Simulation summary

DFT (LDA) gives Bi2Ca [Cmcm] a density of states within about 0.2 eV of the Fermi energy of 0.349 states/eV per atom.